Task: estimate the PBEsol result for a neutral As vacancy (site 4 of 6) in B8PAs6Sb (space group Cm) (32-atom cell, from the pure elements).
Answer: defect formation energy 5.6 eV

Q: What does LDA give for an aluminum-on-germanium substitution (Al_Ge) in ZnGeAs₂ (space group No. 115) (1 in 8)?
A: The density of states within about 0.4 eV of the Fermi level is 0.224 states/eV per atom.

Q: What does optB86b-vdW give for Cu₃AsSe₄ (space group No. 121)?
A: The density of states within about 0.4 eV of the Fermi level is 0.390 states/eV per atom.

Task: estimate the PBEsol result for La7YHf6 (space group Amm2).
Answer: density of states within about 0.4 eV of the Fermi level 1.338 states/eV per atom and energy of mixing from Y4Hf3 and La4Hf3 in the I4/mmm structure 0.132 meV/atom

Q: What does vdW-DF3-opt1 give for ZrRh₃Ge₂ (101̄0) (space group No. 194) (7.3 Å film)?
A: The computed band gap is 0.0 eV.

Q: What does r2SCAN give for the (110) surface of TiNiAl2 (space group P4/mmm) (4.0 Å film)?
A: The density of states within about 0.2 eV of the Fermi level is 0.402 states/eV per atom, the spin polarisation near the Fermi level is -13.27 % and the largest spin moment on one atom is 0.752 μB.

Task: estimate the HSE06 result for ZnSnSbBi (112̄0) (space group No. 160) (9.1 Å film) (remark: doubtful: this k-mesh is coarse for a metal).
Answer: electron affinity 4.3 eV

Task: estimate the r2SCAN result for a sulfur-on-phosphorus substitution (S_P) (4-fold site) in β-WP₂ (1 in 24).
Answer: substitution energy 0.3 eV